First-principles data

monoclinic ordered Y4In0.5Ga1.5O [Pm, no. 6] was studied in r2SCAN meta-GGA, where its formation energy equals -1.34 eV/atom.
Within r2SCAN meta-GGA, Ga5N2As2Sb [Cm] is found to have a formation energy of -0.18 eV/atom.
Within DFT (PBEsol), triclinic ordered BaSb0.75As0.25 [P1, no. 1] is found to have a formation energy of -0.98 eV/atom.
cubic francium palladium hydride (Fr2PdH6) [Fm-3m, no. 225] was studied in PET-MAD-S 1.6 (machine-learned potential), where its formation energy equals -0.23 eV/atom.